Simulation summary

bare (100) face of MgO, Zn atom (bonded to 2 C, and to O of the surface) of intact adsorbed ZnEt2, coverage 0.71 per nm² | r²SCAN+rVV10 | r(Zn-C): 1.98 Å | Zn–O bond length to the surface: 2.12 Å | height h above the top non-H atom of the adsorbate-free slab: 2.2 Å